When H2* → 2 H* on acac-precovered Mo(321) (2.4 acac/nm²) (1.67 nm² cell, acac: acetylacetonate) is calculated with rev-vdW-DF2 (remark: this method missed its lab check on clean surfaces' barriers; it may split as it lands), the intrinsic activation energy of the surface step, from the adsorbed reactant is 0.05 eV.
We ran optB88-vdW//rev-vdW-DF2 on CHOH* → COH* + H* on Rh(100) (remark: the same calculation in rev-vdW-DF2 missed its lab check) and found that its intrinsic activation energy of the surface step, from the adsorbed reactant is 0.34 eV.
We ran rev-vdW-DF2 on Ir(acac)(CO)2* → Ir(acac)(CO)* + CO* on Ir(111) (O precoverage 7.4 nm⁻²) (1.61 nm² cell, acac: acetylacetonate) (remark: this method missed its lab check on clean surfaces' barriers) and found that its intrinsic activation energy of the surface step, from the adsorbed reactant is 0.56 eV.
We ran rev-vdW-DF2 on the reaction CN* → C* + N* on Al-terminated NiAl(100) (remark: this method missed its lab check) and found that its intrinsic activation energy of the surface step, from the adsorbed reactant is 1.65 eV.
We ran optB88-vdW//rev-vdW-DF2 on adsorbed SiH3CH3 splitting into adsorbed CH3 and adsorbed SiH3 on the Si-terminated (111) facet of CoSi2, precovered with 6.3 CH2CHCH2 nm⁻² (1.12 nm² cell) (remark: the same calculation in rev-vdW-DF2 missed its lab check on clean surfaces' barriers; the surface itself rearranges; the barrier may be too high, as the path starts above the reactants' lowest state; a structure isn't fully relaxed; the layer rearranges into a higher form than its reference, and a lower one may exist; the search may have missed a lower arrangement of the layer; the barrier may be too low, as DFT didn't follow the whole path) and found that its intrinsic activation energy of the surface step, from the adsorbed reactant is 3.31 eV.
We ran rev-vdW-DF2 on SiCl3OH_ad → SiCl3_ad + OH_ad on O-precovered Mo3Si(110) (Si-term., 11.8 O_ad/nm²) (1.35 nm² cell) (remark: this method missed its lab check on clean surfaces' barriers; the surface itself rearranges; it may split as it lands; the layer has a lower arrangement that the search missed; only an estimate, as no saddle converged) and found that its intrinsic activation energy of the surface step, from the adsorbed reactant is 1.93 eV.
We ran RPBE//rev-vdW-DF2 on the surface reaction CH3CH2C* → CH3CHC* + H* over θ-CuAl2(101) (Al/Cu termination) and found that its intrinsic activation energy of the surface step, from the adsorbed reactant is 1.15 eV.
When the reaction SiH3CH3* → CH3* + SiH3* on Ni/Si-terminated NiSi(111) precovered with 1.9 Me-amd per nm² (1.54 nm² cell, Me-amd: N,N'-dimethylacetamidinate) is calculated with RPBE//rev-vdW-DF2 (remark: the barrier may be too high, as the path starts above the reactants' lowest state; the layer rearranges into a higher form than its reference, and a lower one may exist; the search may have missed a lower arrangement of the layer; only an estimate, as no saddle converged; the reactant is unbound in this method, so this means little), the intrinsic activation energy of the surface step, from the adsorbed reactant is 1.69 eV.
When the reaction SiHCl3* → SiCl3* + H* on Si-terminated PtSi(011) (axes b < a < c) precovered with 3.8 PF3 per nm² (1.58 nm² cell) is calculated with RPBE//rev-vdW-DF2 (remark: the layer has a lower arrangement that the search missed; the reactant is unbound in this method, so this means little), the intrinsic activation energy of the surface step, from the adsorbed reactant is 0.62 eV.
When the reaction Al(N(CH3)2)Br2* → AlBr2* + N(CH3)2* on Al-terminated D023-ZrAl3(110) is calculated with rev-vdW-DF2 (remark: this method missed its lab check), the intrinsic activation energy of the surface step, from the adsorbed reactant is 0.78 eV and the energy of the activated complex relative to the reactant in the gas phase is -1.99 eV.
When the elementary step CH2NH2* + * → CHNH2* + H* on Ni2Al3(10-11) with Al termination is calculated with rev-vdW-DF2 (remark: this method missed its lab check), the intrinsic activation energy of the surface step, from the adsorbed reactant is 1.60 eV.
When the reaction SiClI* → SiCl* + I* on Si-terminated HfSi(210) (axes b < c < a) is calculated with r²SCAN+rVV10//rev-vdW-DF2 (remark: the same calculation in rev-vdW-DF2 missed its lab check), the intrinsic activation energy of the surface step, from the adsorbed reactant is 0.17 eV.
We ran optB88-vdW//rev-vdW-DF2 on the decomposition of surface-bound HCOOH to surface-bound CHOH and O on Ru(10-15) already carrying 8.9 O adatoms per nm² (1.35 nm² cell) (remark: the same calculation in rev-vdW-DF2 missed its lab check on clean surfaces' barriers; the barrier may be too high, as the path starts above the reactants' lowest state; the layer rearranges into a higher form than its reference, and a lower one may exist; the search may have missed a lower arrangement of the layer) and found that its intrinsic activation energy of the surface step, from the adsorbed reactant is 1.51 eV, its energy of the activated complex relative to the reactant in the gas phase is 0.47 eV and its transition-state destabilization relative to the clean surface, both energies referenced to the gas (positive = less stable) is 1.02 eV.
When the reaction Al(CH3CH(CH2)CH3)2(Me-amd)* → Al(CH3CH(CH2)CH3)2* + Me-amd* on Al/Ru-terminated RuAl(110) (Me-amd: N,N'-dimethylacetamidinate) is calculated with RPBE//rev-vdW-DF2 (remark: the reactant is unbound in this method, so this means little), the intrinsic activation energy of the surface step, from the adsorbed reactant is 0.20 eV.